formula, symmetry, functional, remark, calculated bandgap [eV]
LiAuF5, P-1, DFT-HSE06, -, 3.10
YMn₉Si₄, I4/mcm, DFT-r2SCAN, -, 0.00
Ca₃Tl₅, Cmcm, DFT-r2SCAN, -, 0.00
Rb₂MgHf₂Se₆, C2/m, DFT-HSE06, -, 2.15
BiZnF₅, C2/c, DFT-HSE06, -, 5.64
AgSc₅Te₈, F4̄3m, r2SCAN+rVV10, -, 0.98
C₃H₉F₆N₃O₂V₂, P222₁, r2SCAN+U+rVV10, -, 2.64
RbCoFeCl₆, C2, DFT-HSE06, -, 2.82
CuGeSbO₅, C2/c, DFT-HSE06, -, 0.72
Fr₂FeCl₆, Fm3̄m, r2SCAN+U+rVV10, -, 0.00
C₁₇H₁₃FN₂OS, P1̄, DFT-HSE06, -, 2.52
K₂AgSbCl₆, P1̄, DFT-HSE06, -, 2.65
Rb₄IO₆, R3̄c, DFT-HSE06, -, 0.80
Li₃Dy₂HoSe₆, C2/m, DFT-r2SCAN, 4f levels left out, 1.97
K₂MnS₂, Ibam, DFT-HSE06, -, 3.64
LaCoPd₂Ga₄, R3̄m, DFT-r2SCAN, -, 0.00
Y₃Cu₂Au, P4/mmm, DFT-r2SCAN, -, 0.00
BaTiGe₂O₇, C2, DFT-r2SCAN, -, 3.25
SrPd3Zn2, P6/mmm, DFT-r2SCAN, -, 0.00
Rb2Sn2(NH3), P21/c, DFT-HSE06, -, 1.71
RbAcSiS₄, P2₁/m, DFT-HSE06, -, 3.94
La5IrIn2, Pbam, DFT-r2SCAN, -, 0.00
C₆H₆CdINO₃, P1̄, DFT-HSE06, -, 4.27
SrCa₂LaRh, P4/mmm, DFT-r2SCAN, -, 0.00